Within r2SCAN+rVV10, Pm-3m SrTiO3(110) on Pnnm CaBr2(010) is found to have an interface separation energy of 0.761 J m⁻², a shortest nearest-neighbour distance across the interface of 2.20 Å and a potential step due to the interface dipole of -1.12 eV.

Within r2SCAN+rVV10, a Co2AlSi2(11-20)/hexagonal MoS2(0001) junction (remark: this method failed a lab check: work of separation) is found to have an interface separation energy of 0.822 J m⁻².